DFT results

Formula	Case	Functional	Average in-plane Young's modulus of the sheet [N/m]
PtSSe	sheet	PBE	70.94